DFT results

crystal; system; theory; remark; result
unsupported 8-cation-layer (011) slab cleaved from ferroelectric o-ZrO2 (Pca21); polar axis along c, 1×2 cell, F⁻ adsorption on the positive face and F-for-O substitution on the negative face, 3 of each per 76 Å² cell; r2SCAN+rVV10; "not checked against measurements; it may have no barrier to the lower form; only metastable"; interlayer spacing between cation layers 7 and 8 (numbered from the positively polarized surface) 1.687 Å
free-standing (011) slab of monoclinic (P21/c) Hf0.5Zr0.5O2 with 8 cation layers; ordering: alternating Hf/Zr planes, surface substitution: O → NH, 3 per face per cell, cell area: 38 Å²; r2SCAN+rVV10; "not checked against measurements; sensitive to the arrangement of H"; separation of cation layers 7 and 8 (layer 1 at the face with the higher vacuum level) 1.368 Å